{"compound": "MoSSe", "space_group": "Pmmn", "system": "sheet, 4 layers", "method": "rVV10", "energy of cleavage [J m⁻²]": 0.48}
{"compound": "O3SnZn", "space_group": "R3m, rhombohedral", "system": "atomically thin sheet, 1 layer", "method": "rev-vdW-DF2", "energy of cleavage [J m⁻²]": 0.43}